Calculated properties

HISS predicts that Ru7Si2O12 (C2/c) (on the lattice of Fe7Si2O12) (remark: doubtful) has a calculated band-gap energy of 1.16 eV.

LDA predicts that In3Ga4AlP8 (Pm) (+6.75% shear strain between [100] and [010]) has a calculated band-gap energy of 0.82 eV.

HSE06 predicts that Rb2ZnHgF6 (Fm-3m) has a calculated band-gap energy of 3.71 eV.

QSGW gives AlBN2 (R3m, No. 160) (cell parameters taken from GaBN2) a calculated band-gap energy of 5.31 eV.

HSE12 gives AgIn5 (I4/mcm, No. 140) (pressurized to 2 GPa) a calculated band-gap energy of 0.00 eV.

WC gives AuBr3 (R-3m) a calculated band-gap energy of 0.00 eV.

HSE06+D3(BJ) predicts that Hf3TiSe5Te3 (P3m1, No. 156) (+0.8% [1-100] uniaxial strain) has a calculated band-gap energy of 0.00 eV.

HSE12 gives UIr6Ge6 (P6/mmm, No. 191) (remark: not the ground state) a calculated band-gap energy of 0.00 eV.

PBEsol+D3 predicts that BaZnO2 (P3_121, No. 152) has a calculated band-gap energy of 2.32 eV.

HSE06 gives C10HgMn2O10 (P-1) (at 3 GPa) a calculated band-gap energy of 3.84 eV.

HSE06 gives Rh2Mg3 (P-3m1, No. 164) (cell parameters taken from Rh2In3) a calculated band-gap energy of 0.00 eV.

r2SCAN+rVV10 gives TiMo3Se2Te6 (P3m1) (-1.5% biaxial strain in the (0001) plane) a calculated band-gap energy of 0.00 eV.

PBEsol predicts that Sc2MnCuSi4 (Amm2, No. 38) has a calculated band-gap energy of 0.00 eV.

MN12-SX gives Cd3PbTe4 (P-43m) a calculated band-gap energy of 1.05 eV.

LAK predicts that SnGePb4 (P-3m1, No. 164) (pressurized to 1 GPa) has a calculated band-gap energy of 0.00 eV.

r2SCAN+rVV10 predicts that Zr2WReS8 (Pmm2) has a calculated band-gap energy of 0.00 eV.